* one hydrogen atom at an oxygen vacancy site in a-InGaZnO₄ (cooling rate of 3 K/ps): HSE06 (relaxed in HSE06) (remark: a learned potential made the glass; not checked against measurements) standard deviation over sites of the reaction energy per H for filling the vacancy from H₂ gas, charge state 0 empty and +1 filled, Fermi level at the CBM 0.38 eV, standard deviation over sites of the reaction energy per H for filling the vacancy from H₂ gas, charge state +2 empty and +1 filled, Fermi level at the CBM 0.62 eV
* O vacancy binding two H atoms in amorphous In-Ga-Zn-O (In:Ga:Zn = 1:1:2): HISS (remark: a learned potential made the glass; not checked against measurements) standard deviation over sites of the reaction energy per H for filling the vacancy from H₂ gas, charge state 0 empty and 0 filled, Fermi level at the CBM 0.25 eV, standard deviation over sites of the reaction energy per H for filling the vacancy from H₂ gas, charge state +2 empty and 0 filled, Fermi level at the CBM 0.30 eV
* an O vacancy holding two H in amorphous In-Zn oxide (In:Zn = 1:5): r2SCAN (remark: a learned potential made the glass; not checked against measurements) standard deviation over sites of the reaction energy per H for filling the vacancy from H₂ gas, charge state 0 empty and 0 filled, Fermi level at the CBM 0.11 eV, standard deviation over sites of the reaction energy per H for filling the vacancy from H₂ gas, charge state +2 empty and 0 filled, Fermi level at the CBM 0.17 eV
* V_O filled by two H in amorphous In-Ga-O, In:Ga = 1:2: HSE06 (relaxed in HSE06) (remark: a learned potential made the glass; not checked against measurements) standard deviation over sites of the reaction energy per H for filling the vacancy from H₂ gas, charge state 0 empty and 0 filled, Fermi level at the CBM 0.14 eV, standard deviation over sites of the reaction energy per H for filling the vacancy from H₂ gas, charge state +2 empty and 0 filled, Fermi level at the CBM 0.50 eV